First-principles data

When orthorhombic Mn2 Mo1 O6 (Pnma) is calculated with r2SCAN+U, the volume is 11.2 A^3/atom.
When Ta2Si (I4/mcm) (no spin) is calculated with r2SCAN meta-GGA, the crystallographic density Dx is 13.48 g cm⁻³, the atomization energy per atom is 7.47 eV/atom and the density of states at the Fermi energy is 0.475 per eV per atom. As measured, Ta2Si (I4/mcm) has a density of 13.54 g/cm³ (X-ray).